| Crystal | Symmetry | Theory | Result |
|---|---|---|---|
| Sc2Pt4GaAl | Amm2 | r²SCAN | Re εr at 633 nm wavelength 2.6; imaginary part of the relative permittivity at 633 nm 18 |
| monoclinic Au2B2SSe3 | No. 5 | r2SCAN+SOC | spin splitting ΔEVB 77 meV; spin splitting of the conduction band 0.00 meV; coefficient α of the linear-in-k spin splitting in the conduction band 0.11 eV Å |
| cubic AuNiTiZn | No. 216 | r²SCAN | dip position in the reflection spectrum 500 nm; reflectance at the dip 46 % |
| tetragonal V8W | No. 139 | r²SCAN | total magnetic moment per atom 0.00 Bohr magnetons per atom |
| C6H5N3O3 | P21/c | HSE | calculated band gap Eg 3.81 eV |
| triclinic C10H12Cl2N4O2Zn | No. 2 | r2SCAN+rVV10 | mean Bader charge on zinc atoms 1.23 e; mean Bader charge on carbon atoms 0.44 e; mean Bader charge on oxygen atoms -1.04 e; mean Bader charge on nitrogen atoms -1.18 e; mean Bader charge on hydrogen atoms 0.21 e; mean Bader charge on chlorine atoms -0.69 e |
| La3Sb2S | P-3m1 | r2SCAN+rVV10 | ΔEf -1.80 eV per atom |
| Sr2MgIn3Sn4 | P-4m2 | r²SCAN | plasma energy 4.95 eV; root-mean-square Fermi velocity 10.2 ×10⁵ m/s; resistivity–mean free path product (ρλ) 22.4 ×10⁻¹⁶ Ω m²; min. plasma freq. 1.58 eV; ħω_p (max) 5.96 eV; electrical resistivity times electron mean free path (ρ·λ) for transport along the best axis 16.0 ×10⁻¹⁶ Ω m² |
| cubic BaSiSr | No. 216 | r²SCAN | r2SCAN band gap without spin-orbit coupling 0.36 eV |
| monoclinic BaO5Se2 | No. 14 | r²SCAN | Ba-site Vzz -7.11 ×10²¹ V/m²; Ba-site field-gradient asymmetry parameter 0.74; Ba NQCC (absolute value) 40.6 MHz; highest pure quadrupole resonance frequency of barium 22.0 MHz |
| C17H19NO2 | P-1 | r2SCAN+rVV10 | mean Bader basin volume V_Bader of C 10.1 Å3; mean Bader basin volume V_Bader of H 6.6 Å3; mean Bader basin volume V_Bader of O 13.9 Å3; mean Bader basin volume V_Bader of N 16.2 Å3 |
| Cu2Ag4Au5 | Pbam | r²SCAN | mean Bader charge on copper atoms 0.31 e; mean Bader charge on silver atoms 0.21 e; mean Bader charge on gold atoms -0.29 e |
| orthorhombic AlGa2Ir2NiZr3 | No. 38 | r²SCAN | Ga NQCC (absolute value) 11.9 MHz; highest pure quadrupole resonance frequency of gallium 6.78 MHz; Al-site Vzz -0.84 ×10²¹ V/m²; Al-site field-gradient asymmetry parameter 0.93; Al NQCC (absolute value) 2.99 MHz; highest pure quadrupole resonance frequency of aluminum 0.798 MHz |
| orthorhombic In3La2Mg | No. 69 | r²SCAN | imaginary part of the interband dielectric function at 0.5 eV 42; imaginary part of the interband dielectric function at 0.75 eV 27; imaginary part of the interband dielectric function at 1 eV 26; imaginary part of the interband dielectric function at 1.25 eV 20; imaginary part of the interband dielectric function at 1.5 eV 30; imaginary part of the interband dielectric function at 2 eV 20 |
| tetragonal BaGa6Rh | No. 123 | r²SCAN | ΔEf -0.50 eV per atom |
| Tl2MoOF5 | I4mm | r2SCAN+U+rVV10 | Tl 6s PDOS per atom integrated over occupied states 1.9; centroid of the occupied Tl 6s PDOS (E_VBM = 0) -2.67 eV; Tl 6p PDOS per atom integrated over occupied states 0.4; centroid of the occupied Tl 6p PDOS (E_VBM = 0) -4.12 eV; Mo 4d PDOS per atom integrated over occupied states 3.3; centroid of the occupied Mo 4d PDOS (E_VBM = 0) -4.64 eV |